DFT results

Task: estimate the DFT-PBEsol result for Ag1 Mn1 O2 (C2/m) ((100) plane strained biaxially by -1%) (remark: not the ground state).
Answer: net spin moment 0.99 μB per atom

Q: What does DFT-r2SCAN give for Bi1 Te2 Ti1 (P-6m2)?
A: The net spin moment is 0.20 μB per atom.